DFT results

formula & case & functional & remark & total ionization cross section at an incident electron energy of 50 eV [Å²] & total ionization cross section at an incident electron energy of 70 eV [Å²] & total ionization cross section at an incident electron energy of 100 eV [Å²] & total ionization cross section at an incident electron energy of 200 eV [Å²] & total ionization cross section at an incident electron energy of 500 eV [Å²] & total ionization cross section at an incident electron energy of 1000 eV [Å²] \\
\hline
gaseous GaH2(PH3) & name: dihydrido(phosphine)gallium & binary-encounter-Bethe (BEB) theory on Hartree-Fock orbitals with an ωB97M-V threshold & not checked against measurements & 8.90 & 8.97 & 8.40 & 6.42 & 3.79 & 2.35 \\
gaseous SnMe3(NC4H8) & name: trimethyl(pyrrolidino)tin & binary-encounter-Bethe (BEB) theory on Hartree-Fock orbitals with an ωB97M-V threshold & not checked against measurements & 23.8 & 25.1 & 24.2 & 19.0 & 11.0 & 6.62 \\
gaseous Re(NMe2) & name: (dimethylamido)rhenium & binary-encounter-Bethe (BEB) theory on Hartree-Fock orbitals with an ωB97M-V threshold & not checked against measurements; Hartree-Fock's electronic state may differ from DFT's & 13.0 & 13.4 & 12.9 & 10.2 & 5.97 & 3.62 \\
gaseous IrMe2 & name: dimethyliridium & binary-encounter-Bethe (BEB) theory on Hartree-Fock orbitals with an ωB97M-V threshold & not checked against measurements; Hartree-Fock's electronic state may differ from DFT's & 12.3 & 12.8 & 12.4 & 9.81 & 5.77 & 3.50 \\
gaseous MoCp2H & name: bis(cyclopentadienyl)hydridomolybdenum & binary-encounter-Bethe (BEB) theory on Hartree-Fock orbitals with an ωB97M-V threshold & not checked against measurements; Hartree-Fock's electronic state may differ from DFT's & 26.4 & 27.7 & 26.8 & 21.1 & 12.4 & 7.48 \\
gaseous SiCl(NH3) & name: amminechlorosilicon & binary-encounter-Bethe (BEB) theory on Hartree-Fock orbitals with an ωB97M-V threshold & not checked against measurements & 10.7 & 10.7 & 9.97 & 7.45 & 4.19 & 2.49 \\
gaseous CH2NMe2 & name: dimethylaminomethyl radical & binary-encounter-Bethe (BEB) theory on Hartree-Fock orbitals with an ωB97M-V threshold & not checked against measurements & 9.83 & 10.5 & 10.2 & 8.16 & 4.79 & 2.90 \\
gaseous Se(iPr)2 & name: diisopropylselenium & binary-encounter-Bethe (BEB) theory on Hartree-Fock orbitals with an ωB97M-V threshold & not checked against measurements & 19.6 & 20.5 & 19.7 & 15.3 & 8.82 & 5.31 \\
gaseous Mo(CO)5(CNMe) & name: pentacarbonyl(methyl isocyanide)molybdenum & binary-encounter-Bethe (BEB) theory on Hartree-Fock orbitals with an ωB97M-V threshold & not checked against measurements; its ionization threshold is unsure; Hartree-Fock's electronic state may differ from DFT's & 21.8 & 24.0 & 24.2 & 20.3 & 12.5 & 7.69 \\
gaseous Ru(CO)4(OH2) & name: aquatetracarbonylruthenium & binary-encounter-Bethe (BEB) theory on Hartree-Fock orbitals with an ωB97M-V threshold & not checked against measurements; Hartree-Fock's electronic state may differ from DFT's & 15.3 & 17.1 & 17.5 & 15.0 & 9.40 & 5.85 \\
gaseous CoCp & name: (cyclopentadienyl)cobalt & binary-encounter-Bethe (BEB) theory on Hartree-Fock orbitals with an ωB97M-V threshold & not checked against measurements; Hartree-Fock's electronic state may differ from DFT's & 13.4 & 14.4 & 14.3 & 12.0 & 7.44 & 4.64 \\
gaseous RuCl(CO)4 & name: tetracarbonylchlororuthenium & binary-encounter-Bethe (BEB) theory on Hartree-Fock orbitals with an ωB97M-V threshold & not checked against measurements; Hartree-Fock's electronic state may differ from DFT's & 15.4 & 17.1 & 17.4 & 14.7 & 9.11 & 5.65 \\